Crystal, Symmetry, System, Method, Work function Φ [eV]
IrLa2O5, "I4/m, No. 87", "(210) slab, outermost layer LaO, subsurface IrO3", r2SCAN, 4.05
Pt4B3, "C2/c, No. 15", "(001) slab, outermost layer Pt, subsurface B", r2SCAN, 5.24
Pd3CaP, "Aea2, No. 41", "(100) slab, outermost layer Pd, subsurface 2 Ca", r2SCAN, 3.37
AlGa3Pt4Ca2, "P-4m2, No. 115", "(101) slab, outermost layer PtGa, subsurface PtGa and PtGa", r2SCAN, 4.62
Ni4Mn, "I4/m, No. 87", "(101) slab, outermost layer Mn, subsurface Ni", r2SCAN, 3.77
Chevrel-phase Mo6AgS8, -, "(11-20) slab, outermost layer S, subsurface MoS", r2SCAN, 5.40
Cr6MgP4, "P-6m2, No. 187", "(11-20) slab, outermost layer P, subsurface 2 Cr", r2SCAN, 4.06
Zn12Y, "I4/mmm, No. 139", "(100) slab, outermost layer YZn4, subsurface Zn", r2SCAN, 4.34